Calculated properties

Ta3Nb3C2N [P3], S_C defect (site 2 of 2), 25% S by DFT (PBE) -> density of states within about 0.4 eV of the Fermi level 0.371 states/eV per atom
IrSn2 [Fm-3m], Al substituting for Sn, 1 in 16 by MACE-MPA-0 (machine-learned potential) -> substitution energy -0.40 eV
In4Ga3As7 [Cm], neutral In vacancy (site 3 of 4), 42-atom cell, from the pure elements by DFT (PBE) (remark: doubtful: it includes the strain energy of another functional's geometry) -> defect formation energy 2.31 eV
thorium dodecaboride (001) [Fm-3m], 3.8 Å film by DFT (r2SCAN) (remark: doubtful) -> density of states within about 0.2 eV of the Fermi level 0.135 states/eV per atom
ordered Mg0.25Cd0.75S (010) [P21/m], 9.5 Å film by PBEsol+D3 -> work function 4.91 eV
Sb4As2PNF2 [Cm] by DFT (PBE) (remark: doubtful: the cell and its end members may not have kept one structure) -> energy of mixing from Sb2AsPF and Sb2AsNF in the C2/m structure 26.21 meV/atom
ordered In0.25Ga0.5Al0.25P [Pm] by DFT (LDA) -> volume 21.0 Å³ per atom
SnSSe [P63mc], sheet, 1 layer by HSE06@PBE -> computed smallest direct gap 2.169 eV